- BiGaO3 (Pc): DFT-r2SCAN largest squared coupling factor of the longitudinal thickness mode 25.4 %, piezoelectric charge coefficient d33 along the direction of its maximum 47.4 pC/N, maximum longitudinal piezoelectric constant e33 3.60 C/m2, largest thin-film transverse piezoelectric coefficient e31,f 3.14 C/m2, maximum piezoelectric voltage constant g33 126.2 mV m/N, maximum piezoelectric energy-harvesting FOM (e31,f)²/(ε_0ε_r) 27.7 GPa
- Tl3PO4 (trithallium phosphate) (P63, No. 173): DFT-r2SCAN largest squared coupling factor of the longitudinal thickness mode 2.2 %, piezoelectric charge coefficient d33 along the direction of its maximum 8.4 pC/N, maximum longitudinal piezoelectric constant e33 0.38 C/m2, largest thin-film transverse piezoelectric coefficient e31,f 0.17 C/m2, maximum piezoelectric voltage constant g33 51.4 mV m/N, maximum piezoelectric energy-harvesting FOM (e31,f)²/(ε_0ε_r) 0.3 GPa
- NaSeO2F (Cc, No. 9): DFT-r2SCAN largest squared coupling factor of the longitudinal thickness mode 10.2 %, piezoelectric charge coefficient d33 along the direction of its maximum 19.0 pC/N, maximum longitudinal piezoelectric constant e33 0.60 C/m2, maximum piezoelectric voltage constant g33 259.6 mV m/N, hydrostatic piezoelectric strain constant 11.8 pC/N, max. piezoelectric shear coefficient d_shear 22.4 pC/N
- Li3VO4 (Pmn21): DFT-r2SCAN largest squared coupling factor of the longitudinal thickness mode 7.1 %, piezoelectric charge coefficient d33 along the direction of its maximum 10.7 pC/N, maximum longitudinal piezoelectric constant e33 0.71 C/m2, largest thin-film transverse piezoelectric coefficient e31,f 0.64 C/m2, maximum piezoelectric voltage constant g33 144.0 mV m/N, maximum piezoelectric energy-harvesting FOM (e31,f)²/(ε_0ε_r) 5.9 GPa
- Na2BeCl4 (sodium tetrachloroberyllate) (Pna21, No. 33): DFT-r2SCAN largest squared coupling factor of the longitudinal thickness mode 17.9 %, maximum longitudinal piezoelectric constant e33 0.66 C/m2, largest thin-film transverse piezoelectric coefficient e31,f 0.59 C/m2, maximum piezoelectric energy-harvesting FOM (e31,f)²/(ε_0ε_r) 3.2 GPa, maximum thickness-shear electromechanical coupling coefficient k² 20.9 %
- Rb3Ta3O6(BO3)2 (P-62m, No. 189): DFT-r2SCAN largest squared coupling factor of the longitudinal thickness mode 0.3 %, piezoelectric charge coefficient d33 along the direction of its maximum 2.0 pC/N, maximum longitudinal piezoelectric constant e33 0.43 C/m2, largest thin-film transverse piezoelectric coefficient e31,f 0.59 C/m2, maximum piezoelectric voltage constant g33 11.7 mV m/N, maximum piezoelectric energy-harvesting FOM (e31,f)²/(ε_0ε_r) 2.0 GPa
- sodium silver iodide (NaAgI2) (Pmn21, No. 31): DFT-r2SCAN largest squared coupling factor of the longitudinal thickness mode 10.5 %, maximum longitudinal piezoelectric constant e33 0.33 C/m2
- Na5VS4Cl2 (Amm2, No. 38): r2SCAN+rVV10 largest squared coupling factor of the longitudinal thickness mode 10.4 %, maximum longitudinal piezoelectric constant e33 0.48 C/m2
- LiSH (lithium bisulfide) (Cc, No. 9): DFT-r2SCAN largest squared coupling factor of the longitudinal thickness mode 1.8 %, maximum longitudinal piezoelectric constant e33 0.14 C/m2, largest thin-film transverse piezoelectric coefficient e31,f 0.15 C/m2, maximum piezoelectric energy-harvesting FOM (e31,f)²/(ε_0ε_r) 0.5 GPa, hydrostatic piezoelectric strain constant 3.1 pC/N
- Na2SiS3 (Cmc21): DFT-r2SCAN largest squared coupling factor of the longitudinal thickness mode 2.3 %, piezoelectric charge coefficient d33 along the direction of its maximum 6.4 pC/N, maximum longitudinal piezoelectric constant e33 0.30 C/m2, largest thin-film transverse piezoelectric coefficient e31,f 0.19 C/m2, maximum piezoelectric voltage constant g33 91.4 mV m/N, maximum piezoelectric energy-harvesting FOM (e31,f)²/(ε_0ε_r) 0.5 GPa
- lithium calcium tin sulfide (Li2CaSnS4) (I-42m, No. 121): DFT-r2SCAN largest squared coupling factor of the longitudinal thickness mode 9.6 %, piezoelectric charge coefficient d33 along the direction of its maximum 35.3 pC/N, maximum longitudinal piezoelectric constant e33 0.85 C/m2, largest thin-film transverse piezoelectric coefficient e31,f 1.60 C/m2, maximum piezoelectric voltage constant g33 220.9 mV m/N, maximum piezoelectric energy-harvesting FOM (e31,f)²/(ε_0ε_r) 18.8 GPa
- La3CuSnS7 (P63): DFT-r2SCAN largest squared coupling factor of the longitudinal thickness mode 18.1 %, piezoelectric charge coefficient d33 along the direction of its maximum 66.0 pC/N, maximum longitudinal piezoelectric constant e33 1.49 C/m2, largest thin-film transverse piezoelectric coefficient e31,f 1.66 C/m2, maximum piezoelectric voltage constant g33 229.1 mV m/N, maximum piezoelectric energy-harvesting FOM (e31,f)²/(ε_0ε_r) 12.8 GPa
- K2TeS2 (Imm2): r2SCAN+rVV10 largest squared coupling factor of the longitudinal thickness mode 52.2 %, piezoelectric charge coefficient d33 along the direction of its maximum 89.4 pC/N, maximum longitudinal piezoelectric constant e33 2.32 C/m2, maximum piezoelectric voltage constant g33 235.5 mV m/N, hydrostatic piezoelectric strain constant 75.7 pC/N, max. piezoelectric shear coefficient d_shear 72.8 pC/N
- MoO3 (molybdic anhydride) (P31m, No. 157): DFT-r2SCAN largest squared coupling factor of the longitudinal thickness mode 53.2 %, piezoelectric charge coefficient d33 along the direction of its maximum 45.4 pC/N, maximum longitudinal piezoelectric constant e33 2.87 C/m2, largest thin-film transverse piezoelectric coefficient e31,f 4.29 C/m2, maximum piezoelectric voltage constant g33 212.7 mV m/N, maximum piezoelectric energy-harvesting FOM (e31,f)²/(ε_0ε_r) 83.7 GPa
- sodalite-type Li4Al3Si3O12Cl: DFT-r2SCAN largest squared coupling factor of the longitudinal thickness mode 1.0 %, piezoelectric charge coefficient d33 along the direction of its maximum 2.6 pC/N, maximum longitudinal piezoelectric constant e33 0.24 C/m2, largest thin-film transverse piezoelectric coefficient e31,f 0.21 C/m2, maximum piezoelectric voltage constant g33 56.0 mV m/N, maximum piezoelectric energy-harvesting FOM (e31,f)²/(ε_0ε_r) 0.9 GPa
- Li2Ti2O5 (lithium dititanate) (Ccc2, No. 37): DFT-r2SCAN largest squared coupling factor of the longitudinal thickness mode 1.5 %, piezoelectric charge coefficient d33 along the direction of its maximum 6.2 pC/N, maximum longitudinal piezoelectric constant e33 0.28 C/m2, largest thin-film transverse piezoelectric coefficient e31,f 0.39 C/m2, maximum piezoelectric voltage constant g33 97.6 mV m/N, maximum piezoelectric energy-harvesting FOM (e31,f)²/(ε_0ε_r) 2.5 GPa
- Hf3GeO8 (I-42m, No. 121): DFT-r2SCAN largest squared coupling factor of the longitudinal thickness mode 8.9 %, piezoelectric charge coefficient d33 along the direction of its maximum 65.0 pC/N, maximum longitudinal piezoelectric constant e33 2.35 C/m2, largest thin-film transverse piezoelectric coefficient e31,f 6.23 C/m2, maximum piezoelectric voltage constant g33 149.0 mV m/N, maximum piezoelectric energy-harvesting FOM (e31,f)²/(ε_0ε_r) 105.3 GPa
- BaW2TeO9 (P21, No. 4): DFT-r2SCAN largest squared coupling factor of the longitudinal thickness mode 3.3 %, piezoelectric charge coefficient d33 along the direction of its maximum 9.9 pC/N, maximum longitudinal piezoelectric constant e33 0.87 C/m2, largest thin-film transverse piezoelectric coefficient e31,f 0.59 C/m2, maximum piezoelectric voltage constant g33 48.1 mV m/N, maximum piezoelectric energy-harvesting FOM (e31,f)²/(ε_0ε_r) 1.6 GPa
- Pr2O2Se (praseodymium oxyselenide) (Amm2, No. 38): DFT-r2SCAN largest squared coupling factor of the longitudinal thickness mode 0.2 %, maximum longitudinal piezoelectric constant e33 0.21 C/m2, largest thin-film transverse piezoelectric coefficient e31,f 0.87 C/m2, hydrostatic piezoelectric strain constant 1.2 pC/N, lowest principal piezoelectric d coefficient (E ∥ polar axis) 0.1 pC/N
- Na2MgGeS4 (Pc, No. 7): r2SCAN+rVV10 largest squared coupling factor of the longitudinal thickness mode 21.7 %, piezoelectric charge coefficient d33 along the direction of its maximum 34.8 pC/N, maximum longitudinal piezoelectric constant e33 0.89 C/m2, largest thin-film transverse piezoelectric coefficient e31,f 0.90 C/m2, maximum piezoelectric voltage constant g33 310.8 mV m/N, maximum piezoelectric energy-harvesting FOM (e31,f)²/(ε_0ε_r) 8.1 GPa
- lithium tin selenide (Li2SnSe3) (Cc, No. 9): r2SCAN+rVV10 largest squared coupling factor of the longitudinal thickness mode 0.8 %, piezoelectric charge coefficient d33 along the direction of its maximum 6.0 pC/N, maximum longitudinal piezoelectric constant e33 0.19 C/m2, largest thin-film transverse piezoelectric coefficient e31,f 0.22 C/m2, maximum piezoelectric voltage constant g33 93.3 mV m/N, maximum piezoelectric energy-harvesting FOM (e31,f)²/(ε_0ε_r) 0.8 GPa
- Li2CO3 (dilithium carbonate) (Cmc21, No. 36): DFT-r2SCAN largest squared coupling factor of the longitudinal thickness mode 4.9 %, piezoelectric charge coefficient d33 along the direction of its maximum 5.7 pC/N, maximum longitudinal piezoelectric constant e33 0.46 C/m2, maximum piezoelectric voltage constant g33 111.7 mV m/N, hydrostatic piezoelectric strain constant 6.0 pC/N, max. piezoelectric shear coefficient d_shear 12.3 pC/N
- β-mercury diiodate: DFT-r2SCAN largest squared coupling factor of the longitudinal thickness mode 27.2 %, piezoelectric charge coefficient d33 along the direction of its maximum 93.2 pC/N, maximum longitudinal piezoelectric constant e33 1.10 C/m2, largest thin-film transverse piezoelectric coefficient e31,f 0.72 C/m2, maximum piezoelectric voltage constant g33 669.5 mV m/N, maximum piezoelectric energy-harvesting FOM (e31,f)²/(ε_0ε_r) 4.2 GPa
- barium neodymium yttrium oxide (Ba3Nd2Y2O9) (R32, No. 155): DFT-r2SCAN largest squared coupling factor of the longitudinal thickness mode 0.0 %, piezoelectric charge coefficient d33 along the direction of its maximum 0.5 pC/N, maximum longitudinal piezoelectric constant e33 0.05 C/m2, largest thin-film transverse piezoelectric coefficient e31,f 0.19 C/m2, maximum piezoelectric voltage constant g33 2.8 mV m/N, maximum piezoelectric energy-harvesting FOM (e31,f)²/(ε_0ε_r) 0.2 GPa